Pt(cyclo-CCHCHCHCH)* → Pt* + cyclo-CCHCHCHCH* on Pt(111) by rev-vdW-DF2 (remark: the saddle has no imaginary mode on a rigid slab) → Pt–C distance in the transition state, breaking bond 2.75 Å, net atomic Bader charges summed over the adsorbate in the transition state -0.07 e, zero-point vibrational energy correction to the forward reaction barrier -0.03 eV